At the PBEsol level, Si: silicon with 1 As added and 3 Si removed, in charge state −2, structure 53152e shows a net change in energy since the start of -0.80 eV.
At the PBEsol level, HfO2: polar orthorhombic HfO2 with 2 La and 2 H added, and 2 Hf and 1 O removed, in charge state −2, structure dbb3ac shows a net change in energy since the start of -4.85 eV.